Computed values

[RPBE] a single Ru adatom on Cu(111) with Ag in a quarter of its top layer (remark: the same calculation in r2SCAN+rVV10 missed its lab check on metal adatoms; the added element's arrangement is assumed): adatom adsorption energy, E_ads = E(slab+atom) − E(slab) − E(atom) = -2.958 eV